| Crystal | Case | Functional | Remark | Binding energy of the Rh 3d5/2 photoemission line (zero at the Fermi level, calibrated using one measured line) [eV] | Rh 3d5/2 core-level shift with respect to the substrate line [eV] | Initial-state Rh 3d5/2 chemical shift referenced to the substrate signal [eV] | Rh 3d5/2 core-level shift from the substrate line (final-state part only) [eV] |
|---|---|---|---|---|---|---|---|
| pristine Rh(111) | surface Rh atom (bonded to 9 Rh, and to N of the adsorbate; 0.1 Å above the adsorbate-free surface's top heavy atom; one of 3 alike) beside the adsorbed product of the step NMe2* → NMe* + CH3* (earlier: NMe2 is adsorbed alone), coverage 1.01 per nm² | r²SCAN ΔSCF on r²SCAN+rVV10 geometries | its lab check passed, but had no case like this; the product may have lower forms | 307.21 | -0.01 | -0.15 | 0.14 |